[r2SCAN+rVV10] Fm-3m Al(100) on Cmc21 WP2(010): work of separation = 1.67 J/m², shortest distance across = 2.35 Å, contact potential = -0.753 eV
[r2SCAN+rVV10 with HSE06 band edges] I41md NbAs(101) on Cccm SrGa2Te4(110), fit 2 (remark: this method failed a lab check: a barrier's change between two metals on one substrate): electron barrier = 0.352 eV, hole barrier = 0.495 eV
[r2SCAN+rVV10] GaAs(111)B (F-43m) covered by KSmS₂(0001) (R-3m), coincidence cell 2: work of separation = 0.716 J/m², shortest distance across = 2.38 Å, interface dipole = -3.91 eV
[r2SCAN] Na on SiGe(001): interface energy = -0.0790 J/m²
[r2SCAN+rVV10] ZnGa₂Te₄(100) (I-4) covered by AuI(001) (P4₂/ncm): work of separation = 0.179 J/m², shortest distance across = 3.90 Å, interface dipole = -0.0848 eV
[r2SCAN+rVV10] TiSi(001) (Pnma) covered by Al(111) (Fm-3m): work of separation = 2.34 J/m², shortest distance across = 2.48 Å, contact potential = 0.0816 eV
[r2SCAN+rVV10] LiAlGe(110) (F-43m) covered by KI(110) (Fm-3m): work of separation = 0.294 J/m², shortest distance across = 2.75 Å, interface dipole = -0.763 eV
[r2SCAN+rVV10 with HSE06 band edges] Cs₂O(0001) (R-3m)/KBrO₃(11-20) (R3m) heterojunction: valence offset (film less substrate) = 4.02 eV, conduction offset (film less substrate) = 1.50 eV
[HSE06 + SOC] interface of Cd₀.₇₅Zn₀.₂₅Se with Zn₀.₁₂₅Cd₀.₅Mg₀.₃₇₅S₀.₉₃₇₅Se₀.₀₆₂₅ grown on InP(001): electron barrier from the first layer into the second = 0.451 eV, hole barrier from the first layer into the second = 0.771 eV, calculated first layer's gap = 1.51 eV, calculated second layer's gap = 2.73 eV
[r2SCAN+rVV10] wurtzite CdTe: density = 5.75 g/cm³, energy above competing phases = -285 meV/atom, cohesive energy = 2.43 eV/atom [experimental value: density 5.9 g/cm³ (wurtzite, 300 K); CdTe (F-43m): cohesive energy 2.2 eV per atom]
[r2SCAN+rVV10 with HSE06 band edges] BaO(100) (Fm-3m)/FeSi(100) (P2₁3) heterojunction: valence offset (film less substrate) = -1.78 eV, conduction offset (film less substrate) = -0.00931 eV
[r2SCAN+rVV10] BaMg₂Sb₂(0001) (P-3m1) covered by SnSe(100) (Pnma): work of separation = 0.559 J/m², shortest distance across = 2.71 Å, interface dipole = 0.0485 eV
[r2SCAN+rVV10 with HSE06 band edges] Cu₃Ge(001) (Pmmn)/Pr₂O₂S(0001) (P-3m1) stack, coincidence cell 3 (remark: this method failed a lab check: a barrier's change between two metals on one substrate; 4f levels left out): electron barrier = 1.62 eV, hole barrier = 2.26 eV
[r2SCAN+rVV10] Ru₂B₃(10-11) (P6₃/mmc) covered by Cu(100) (Fm-3m): work of separation = 3.84 J/m², shortest distance across = 2.01 Å, contact potential = -0.826 eV
[r2SCAN+rVV10 with HSE06 band edges] Au(111) (Fm-3m)/Al₂Ge₂O₇(110) (C2/c) stack, coincidence cell 4 (remark: this method failed a lab check: a barrier's change between two metals on one substrate): electron barrier = 3.44 eV, hole barrier = 2.22 eV
[r2SCAN] Sc2Fe3Si (P63/mmc), (10-12) surface: work function = 3.32 eV